MACE-MPA-0 (machine-learned potential) predicts that Al₂BiLaO₆ (space group P4/nbm, tetragonal) has a mean atomic volume of 11.2 Å³ per atom.